* bare (0001) surface of α-Al₂O₃, Cl atom (bonded to Al of the surface) of the adsorbed product of the step MoCl5 → MoCl4* + Cl*, θ = 0.73 nm⁻²: PBEsol ΔSCF on r2SCAN+rVV10 geometries (remark: its lab check passed, but had no case like this; the product may have lower forms) Cl 2p3/2 core ionization energy (relative to the vacuum level of the surface with no adsorbate, calibrated using one experimental peak) 203.53 eV
* product complex of the gas-phase protolysis MoCp(CO)2(NO) + CH3OH → Mo(CH3O)(CO)2(NO) + CpH, 2S+1 = 1: ωB97M-V//ωB97X-D3(BJ) (remark: not checked against measurements) relative enthalpy at 298 K (vs. separated reactants) 80.4 kJ mol⁻¹
* bond scission of adsorbed CH₃N(CH₃)CH₂C(CH₃)O that gives CH₃N(CH₃)CH₂C(CH₂)O* and H* on copper (111): rev-vdW-DF2 (remark: this method missed its lab check) intrinsic activation energy of the surface step, from the adsorbed reactant 0.92 eV, transition-state energy relative to the gas-phase reactant 0.06 eV
* electron-impact ion-pair formation from gas-phase SiF₃I giving SiF₂I⁺ and F⁻: ωB97M-V//ωB97X-D3(BJ) (remark: not checked against measurements) thermodynamic energy threshold E_thr at 0 K 11.46 eV
* HfZrO4 (Pc), Al on Zr's site next to Si on Hf's site, polar orthorhombic phase, Hf and Zr in alternate (001) planes, charge -1, atom: O with 1 Si at 1.77 Å, 1 Zr at 2.10 Å and 1 Hf at 2.26 Å, 1.8 Å from the defect: HSE06 ΔSCF on r2SCAN geometries (remark: such values missed their lab check) O 1s XPS chemical shift vs. the equivalent site in the defect-free crystal -0.65 eV, O 1s XPS chemical shift vs. the mean of all oxygen sites in the defect-free crystal -0.42 eV
* a-SiO₂ with a surface OH coverage of 4.1 per nm², reaction O-H* + WCl5 → O-WCl4* + HCl at a full inhibitor layer of bis(dimethylamino)dimethylsilane (bound by SiMe2(NMe2)2 + H* → SiC4H12N* + C2H7N; 2.1 per nm²), in-plane cell area 1.45 nm², pressure of the gas 10 Pa: transition-state theory on optB88-vdW//r2SCAN+rVV10 (remark: not checked against measurements; an unconfirmed saddle; one patch of a glass that a learned potential made; the slab has a lower form; with estimated vibrations) log10 of net reaction events per site per second at 250 °C, disregarding competing reactions -0.1, log10 of net reaction events per site per second at 400 °C, disregarding competing reactions -0.1, log10 of net reaction events per site per second at 550 °C, disregarding competing reactions -0.1
* electron-impact ion-pair formation from gas-phase MnI(CO)₂ giving Mn(CO)₂⁺ and I⁻: CCSD(T)//ωB97X-D3(BJ) (remark: not checked against measurements) thermodynamic energy threshold E_thr at 0 K 6.63 eV
* dual cation-doped m-Hf₀.₅Zr₀.₅O₂ (P21/c) with Al on 6.25% and Sc on 6.25% of cation sites and charge-compensating vacancies on 3.12% of O sites, cell and ions relaxed to zero stress, single Hf₁₄Zr₁₄Al₂Sc₂O₆₂ SQS cell: r2SCAN+rVV10 (remark: not checked against measurements; a more distorted form of the stress-free polar phase is lower) energy relative to the polar orthorhombic Pca2_1 phase -40.0 meV per formula unit
* isolated neutral V–Co atom pair, lowest electronic state found, relative to the separated-atom limit: scalar-relativistic CCSD(T) (remark: not checked against measurements; less sure, as one determinant describes the pair poorly) energy relative to the separated atoms at R = 0.35 Å 2993.0 eV, energy relative to the separated atoms at R = 1.3 Å 7.742 eV, energy relative to the separated atoms at R = 1.4 Å 3.382 eV, energy relative to the separated atoms at R = 1.6 Å -0.275 eV
* transition state of the gas-phase reaction Si(CH3)3(NHSi(CH3)3) + cyclo[CH2SiH2CH2SiH2] → Si(CH3)3(CH2SiH2CH2SiH2NHSi(CH3)3), singlet path; second reactant: a molecular model of a carbosilane ring of two Si; surface modeled: a low-k organosilicate: ωB97X-D3(BJ) interatomic distance R(Si-N) of the incipient bond 1.85 Å, Mayer's bond order for the nascent silicon-nitrogen bond 0.77
* Cl-for-O substitution in amorphous In-Ga oxide with 1 In to every 2 Ga, at the oxygen site bound to gallium at 1.94 and 1.97 Å and to indium at 2.19 Å before defect formation: DFT-r2SCAN (remark: a learned potential made the glass; not checked against measurements; one site in one model) reaction energy Er for occupying the vacant O site from ½Cl₂ (charge state going from 0 to +1, electron chemical potential at the CBM, negative if downhill) -2.98 eV, reaction energy Er for occupying the vacant O site from ½Cl₂ (charge state going from +2 to +1, electron chemical potential at the CBM, negative if downhill) -1.77 eV
* chlorine-passivated Si(100)-2×1 surface with one chlorine atom on each dimer atom, etch step (*Si)2(*SiCl)SiCl + HCl(g) → (*Si)2SiCl2 + *SiHCl (HCl breaking the Si-Si dimer bond; biaxially strained by +2%), simulation box with 1.23 nm² in-plane area: RPBE//r2SCAN+rVV10 (remark: r2SCAN+rVV10 missed its lab check on barriers; a lower path may exist) Ea (from the adsorbed state) 2.16 eV, E(TS) − E(separated reactants) 2.20 eV, Ea (reverse) 1.61 eV, overall Ea (max. rise from any state to a later state) 2.20 eV
* reactant complex of the gas-phase oxidative addition RhCp + SiH2Cl2 → Rh(SiH2Cl)CpCl, in the S = 1 spin state: ωB97X-D3(BJ) molar entropy at 298 K and 1 bar referenced to the isolated reactants -149.1 J/(mol K), Rh–H bond length (additional bond between the reactants) 1.62 Å, Rh–H Mayer BO (additional inter-reactant bond) 0.61, sum of Hirshfeld charges on the atoms of the first reactant 0.22 e, sum of atomic spin populations over the first reactant 1.85
* breakup of the free negative ion SiHFCl₂⁻ into SiHCl₂⁻ and F fragments: ωB97M-V//ωB97X-D3(BJ) (remark: not checked against measurements) dissociation energy at 0 K 4.47 eV
* amorphous InGaO_x (In/Ga = 1/5), O atom (bonded to 3 Ga; 2.43 Å from the defect) at an O vacancy holding one H (charge -1; as H on metal; the missing O was bonded to 3 Ga; nearest metals Ga at 1.6 Å, In at 1.8 Å, Ga at 2.1 Å, Ga at 3.1 Å and Ga at 3.4 Å): DFT-r2SCAN (remark: not checked against measurements; a learned potential made the glass; metals trap two of the electrons, and in HSE06 such forms are almost never as stable as charge +1; without the cell's charged background, about 0.2 eV higher per unit of positive charge; with the core hole its sign may differ) initial-state O 1s core-level binding energy shift relative to the O average in the defect-free film 1.20 eV, initial-state ΔBE(O 1s) vs. the same atom without the defect 0.45 eV
* monolayer WS2 on a polar monolayer of CuGaP2Se6, 2×2 on 1×1 cells, the polar layer strained to fit: r2SCAN+rVV10 (remark: not checked against measurements) CuGaP₂Se₆ layer strain (biaxial) 0.47 %, magnitude of the electrostatic potential step across a lone CuGaP2Se6 layer on this lattice 0.358 V, WS₂ layer strain (biaxial) 0.00 %